Compound & Space group & Method & Formation enthalpy [eV per atom] \\
\hline
BaCo2Ge2 & No. 139 & DFT-PBEsol & -0.4 \\
IrGa2 & No. 225 & r2SCAN+rVV10 & -0.4 \\
sodium triniobate & No. 14 & DFT-r2SCAN & -2.8 \\
MnPd2As & No. 225 & DFT-r2SCAN & -0.4 \\
Li3Sn4Se8 & No. 12 & r2SCAN+rVV10 & -0.7 \\
Cd4BeSe5 & No. 82 & DFT-HSE06 & -0.8 \\
Cu2CdSn3S8 & No. 166 & DFT-r2SCAN & -0.5 \\
Y3Pd5 & No. 63 & DFT-r2SCAN & -0.9 \\
Sc5HfN4 & C2/m & DFT-r2SCAN & -1.7 \\
Cu2MoO5 & C2/m & r2SCANh & -1.4 \\
SmAuSn & No. 186 & DFT-r2SCAN & -0.9 \\
K3Sc(BO3)2 & Pnnm & r2SCAN0 & -2.7 \\
Ba2Cu(AsO4)2 & C2/m & r2SCAN+U & -2.1 \\
Ru2Al3 & No. 139 & DFT-r2SCAN & -0.8 \\
Li6Mg3Ga & No. 11 & DFT-r2SCAN & -0.1 \\
CuFe2(PO4)3 & No. 2 & r2SCAN+U & -2.0 \\
TaFe4Ir & No. 156 & DFT-r2SCAN & -0.2 \\
ScCrCl6 & No. 163 & r2SCAN+U+rVV10 & -1.9 \\
Nb3Rh & Pm-3n & DFT-r2SCAN & -0.3 \\
DyZn5 & No. 191 & DFT-r2SCAN & -0.3 \\
mitrofanovite Pt3Te4 & - & r2SCAN+D4 & -0.4 \\
WMo3 & Pm-3n & DFT-r2SCAN & 0.1 \\
MoO(PO4) & No. 9 & r2SCAN+U & -2.2 \\
Cs2Cu2ZrSe4 & No. 21 & r2SCAN+rVV10 & -1.2 \\